Calculated properties

formula; symmetry; case; theory; remark; calculated VBM–CBM gap [eV]; measured
NbMnRu2; No. 12; -; DFT-HSE06; -; 0.00; -
Ru2CoNi2Al3 (11-20); No. 160; 8.2 Å thick layer; BLYP; -; 0.00; -
V2CoNi5; No. 139; -; BEEF-vdW; -; 0.00; -
Sc4RhInGa2 (11-20); No. 166; 9.5 Å thick layer; DFT-HSE06; -; 0.00; -
hcp calcium metal; No. 194; -; optB86b-vdW; -; 0.00; Ca (phase not stated): band gap = 0 eV (metallic, no gap)
Sr2IrO3; Immm; -; vdW-DF-cx; -; 0.00; -
MnRuBi3P; No. 6; -; DFT-r2SCAN; not the ground state; 0.00; -
HfTi4C2N3; C2/m; (001) surface, 9.7 Å film; DFT-r2SCAN; -; 0.00; -
PdZn5; No. 189; -; DFT-HSE06; -; 0.00; -
FeCo2Pt3Ni2; No. 99; -; r2SCAN+rVV10; -; 0.00; -
Y2Ni2Sn; P4/mbm; (100) surface, 10.9 Å film; MS-B86bl; -; 0.00; -
YbNiAl; P-62m; (10-10) surface, 11.4 Å film; HSEsol; -; 0.00; -